According to MACE-MPA-0 (machine-learned potential), PtCd2In (P4/mmm) has an isotropic shear modulus μ (Hill approximation) of 12.08 GPa, a VRH Young's modulus of 34.65 GPa, a C11 of 108.5 GPa, a C12 of 82.19 GPa, a C13 of 73.30 GPa and a C33 of 109.1 GPa. According to PET-OMat-S (machine-learned potential), Rh2PdZn3 (P4/mmm) has an isotropic shear modulus μ (Hill approximation) of 66.80 GPa, a VRH Young's modulus of 175.4 GPa, a C11 of 214.2 GPa, a C12 of 127.6 GPa, a C13 of 127.2 GPa and a C33 of 216.3 GPa. According to PET-OMAD-S (machine-learned potential), Y2BiSbS6 (Pm) has an isotropic shear modulus μ (Hill approximation) of 29.50 GPa, a VRH Young's modulus of 76.16 GPa, a Γ-point frequency of the computational cell's topmost phonon branch of 323.4 1/cm, a Poisson's ratio (Hill) of 0.291, a speed of sound (longitudinal, polycrystalline) of 4.425 km s⁻¹ and a transverse sound velocity v_t of the polycrystalline aggregate of 2.403 km s⁻¹. According to vdW-DF2, Na2CdOTe (P4/mmm) has an isotropic shear modulus μ (Hill approximation) of 22.42 GPa, a VRH Young's modulus of 56.92 GPa, a C11 of 67.53 GPa, a C12 of 17.30 GPa, a C13 of 31.45 GPa and a C33 of 80.64 GPa. At the PBEsol level, ordered InP0.4As0.6 (I-4m2) shows an isotropic shear modulus μ (Hill approximation) of 28.21 GPa, a VRH Young's modulus of 73.07 GPa, a C11 of 103.4 GPa, a C12 of 28.08 GPa, a C13 of 47.08 GPa and a C33 of 83.50 GPa. At the PBEsol level, Sc6GaN7 (I4/mmm) shows an isotropic shear modulus μ (Hill approximation) of 156.9 GPa, a VRH Young's modulus of 377.6 GPa, a C11 of 428.2 GPa, a C12 of 84.56 GPa, a C13 of 119.6 GPa and a C33 of 402.5 GPa. At the SevenNet-l3i5 (machine-learned potential) level, ScInAl2O6 (P-3m1) shows an isotropic shear modulus μ (Hill approximation) of 90.54 GPa, a VRH Young's modulus of 233.7 GPa, a C11 of 288.3 GPa, a C12 of 144.4 GPa, a C13 of 129.2 GPa and a C33 of 292.3 GPa. According to PET-MAD-S 1.6 (machine-learned potential), Pb5SSe4 (C2/m) has an isotropic shear modulus μ (Hill approximation) of 22.96 GPa, a VRH Young's modulus of 59.60 GPa, a Poisson's ratio (Hill) of 0.298, a speed of sound (longitudinal, polycrystalline) of 3.171 km s⁻¹, a transverse sound velocity v_t of the polycrystalline aggregate of 1.702 km s⁻¹ and a θ_D from elastic constants of 184.2 K. According to PET-OMAD-S (machine-learned potential), TaW (Cmme) has an isotropic shear modulus μ (Hill approximation) of 68.91 GPa, a VRH Young's modulus of 187.9 GPa, a Poisson's ratio (Hill) of 0.363, a speed of sound (longitudinal, polycrystalline) of 4.191 km s⁻¹, a transverse sound velocity v_t of the polycrystalline aggregate of 1.944 km s⁻¹ and a θ_D from elastic constants of 255.5 K. At the PET-OMat-S (machine-learned potential) level, HfTiZrNi4Sb4 (I-4) shows an isotropic shear modulus μ (Hill approximation) of 54.57 GPa, a VRH Young's modulus of 139.2 GPa, a Γ-point frequency of the computational cell's topmost phonon branch of 248.9 1/cm, a mixing enthalpy with respect to I-42m Hf2ZrNi4Sb4 and I-42m Ti2ZrNi4Sb4 of 1.980 meV atom⁻¹, a Poisson's ratio (Hill) of 0.276 and a speed of sound (longitudinal, polycrystalline) of 4.710 km s⁻¹. At the PET-OMat-S+D3(BJ) (machine-learned potential) level, Cs2PbCl5Br (I4mm) shows an isotropic shear modulus μ (Hill approximation) of 5.57 GPa, a VRH Young's modulus of 14.33 GPa, a C11 of 19.83 GPa, a C12 of 5.51 GPa, a C13 of 8.83 GPa and a C33 of 15.13 GPa. At the PET-OMat-S (machine-learned potential) level, InGaAlAs3 (Pmm2) shows an isotropic shear modulus μ (Hill approximation) of 32.90 GPa, a VRH Young's modulus of 82.92 GPa, a Poisson's ratio (Hill) of 0.260, an empirically predicted hardness H_V of 4.968 GPa, a speed of sound (longitudinal, polycrystalline) of 4.632 km s⁻¹ and a transverse sound velocity v_t of the polycrystalline aggregate of 2.637 km s⁻¹. According to MACE-MPA-0 (machine-learned potential), Hf2Pd3Ag (P4mm) has an isotropic shear modulus μ (Hill approximation) of 56.76 GPa, a VRH Young's modulus of 151.5 GPa, a C11 of 195.1 GPa, a C12 of 146.0 GPa, a C13 of 108.8 GPa and a C33 of 256.8 GPa.